[r2SCAN molecular dynamics] α-cristobalite SiO2(101) with 2.4 OSiMe3 and 2.4 OH per nm², recoil ejection of CH3 from the surface, recoil: 5.055 eV to whole CH3, direction: outward normal, surface attachment: 1 C-Si bond, depth of group's C below highest atom: 1.00 Å, cell: 1.63 nm², temperature: 0 K, one trajectory: rise of the CH3 (at 6.68 fs) = 0.520 Å, rise of the CH3 (at 14.52 fs) = 1.03 Å, rise of the CH3 (at 24.44 fs) = 1.52 Å, rise of the CH3 (at 39.26 fs) = 2.03 Å, rise of the CH3 (at 58.76 fs) = 2.52 Å, rise of the CH3 (at 82.76 fs) = 3.01 Å